[r²SCAN] La4As3 [I-43d, cubic]: elongation ratio of the Wulff shape = 1, flatness of the crystal's equilibrium form = 1, weighted surface energy of the Wulff shape = 0.92 J/m2, energy of formation for a particle 5 nanometres in size = -1.336 eV atom⁻¹, particle sphericity from the Wulff construction = 0.97, contribution of {100} to the surface area of the equilibrium crystal shape (ECS) = 11.8 %
[r²SCAN] Sc2Ni2Si [Immm, orthorhombic]: elongation ratio of the Wulff shape = 1.03, flatness of the crystal's equilibrium form = 1.257, largest {hkl} Wulff area fraction = 45 %, weighted surface energy of the Wulff shape = 1.64 J/m2, energy of formation for a particle 5 nanometres in size = -0.516 eV atom⁻¹, particle sphericity from the Wulff construction = 0.94
[r²SCAN] Tm2CoSi2 [C2/m]: elongation ratio of the Wulff shape = 1.24, flatness of the crystal's equilibrium form = 1.134, largest {hkl} Wulff area fraction = 24 %, weighted surface energy of the Wulff shape = 1.47 J/m2, energy of formation for a particle 5 nanometres in size = -0.589 eV atom⁻¹, particle sphericity from the Wulff construction = 0.92
[r2SCAN+rVV10] BaPtGa3 [Cmcm, orthorhombic]: elongation ratio of the Wulff shape = 1.02, flatness of the crystal's equilibrium form = 1.042, largest {hkl} Wulff area fraction = 31 %, weighted surface energy of the Wulff shape = 1.02 J/m2, energy of formation for a particle 5 nanometres in size = -0.550 eV atom⁻¹, particle sphericity from the Wulff construction = 0.95
[r²SCAN] NbGaSi [Cmcm]: elongation ratio of the Wulff shape = 1.1, flatness of the crystal's equilibrium form = 1.001, largest {hkl} Wulff area fraction = 25 %, weighted surface energy of the Wulff shape = 1.81 J/m2, energy of formation for a particle 5 nanometres in size = -0.263 eV atom⁻¹, particle sphericity from the Wulff construction = 0.96
[r²SCAN] Ta3NbC4 [Cmmm]: elongation ratio of the Wulff shape = 1, flatness of the crystal's equilibrium form = 1.038, weighted surface energy of the Wulff shape = 1.65 J/m2, energy of formation for a particle 5 nanometres in size = -0.507 eV atom⁻¹, particle sphericity from the Wulff construction = 0.81
[r²SCAN] TaMn [Pm-3m, cubic]: elongation ratio of the Wulff shape = 1, flatness of the crystal's equilibrium form = 1, largest {hkl} Wulff area fraction = 54 %, weighted surface energy of the Wulff shape = 3.465 J/m2, energy of formation for a particle 5 nanometres in size = 0.248 eV atom⁻¹, particle sphericity from the Wulff construction = 0.97
[r²SCAN] Li4EuIn [F-43m]: elongation ratio of the Wulff shape = 1, flatness of the crystal's equilibrium form = 1, weighted surface energy of the Wulff shape = 0.476 J/m2, energy of formation for a particle 5 nanometres in size = -0.125 eV atom⁻¹
[r²SCAN] CuAl2-type FeGe2: elongation ratio of the Wulff shape = 1, flatness of the crystal's equilibrium form = 1.16, weighted surface energy of the Wulff shape = 1.08 J/m2, energy of formation for a particle 5 nanometres in size = 0.223 eV atom⁻¹
[r2SCAN+rVV10] ZnBiSb [C2/m, monoclinic]: elongation ratio of the Wulff shape = 1.13, flatness of the crystal's equilibrium form = 1.347, largest {hkl} Wulff area fraction = 37 %, weighted surface energy of the Wulff shape = 0.29 J/m2, energy of formation for a particle 5 nanometres in size = 0.247 eV atom⁻¹, particle sphericity from the Wulff construction = 0.89
[r2SCAN+rVV10] CsCl2F [P4/mmm, tetragonal]: elongation ratio of the Wulff shape = 1.19, flatness of the crystal's equilibrium form = 1, largest {hkl} Wulff area fraction = 49 %, weighted surface energy of the Wulff shape = 0.19 J/m2, energy of formation for a particle 5 nanometres in size = -1.573 eV atom⁻¹, particle sphericity from the Wulff construction = 0.90
[r2SCAN+rVV10] Zr2CuGa3 [Cm, monoclinic]: elongation ratio of the Wulff shape = 1.01, flatness of the crystal's equilibrium form = 1.04, weighted surface energy of the Wulff shape = 1.91 J/m2, energy of formation for a particle 5 nanometres in size = -0.364 eV atom⁻¹, particle sphericity from the Wulff construction = 0.96
[r²SCAN] Ir3Zn5 [Cmmm, orthorhombic]: elongation ratio of the Wulff shape = 1.01, flatness of the crystal's equilibrium form = 1.11, largest {hkl} Wulff area fraction = 64 %, weighted surface energy of the Wulff shape = 1.59 J/m2, energy of formation for a particle 5 nanometres in size = -0.057 eV atom⁻¹, particle sphericity from the Wulff construction = 0.93
[r²SCAN] Sc4Ga2O [I4/mmm, tetragonal]: elongation ratio of the Wulff shape = 1, flatness of the crystal's equilibrium form = 1.28, largest {hkl} Wulff area fraction = 30 %, weighted surface energy of the Wulff shape = 1.26 J/m2, energy of formation for a particle 5 nanometres in size = -1.158 eV atom⁻¹, particle sphericity from the Wulff construction = 0.93
[r2SCAN+rVV10] La10Sn3Bi3 [P-62m, hexagonal]: elongation ratio of the Wulff shape = 1, flatness of the crystal's equilibrium form = 1.135, largest {hkl} Wulff area fraction = 36 %, weighted surface energy of the Wulff shape = 0.94 J/m2, energy of formation for a particle 5 nanometres in size = -0.677 eV atom⁻¹, particle sphericity from the Wulff construction = 0.95
[r²SCAN] TiAg2 [P4/nmm, tetragonal]: elongation ratio of the Wulff shape = 1, flatness of the crystal's equilibrium form = 1.55, largest {hkl} Wulff area fraction = 32.5 %, weighted surface energy of the Wulff shape = 1.27 J/m2, energy of formation for a particle 5 nanometres in size = 0.153 eV atom⁻¹, particle sphericity from the Wulff construction = 0.92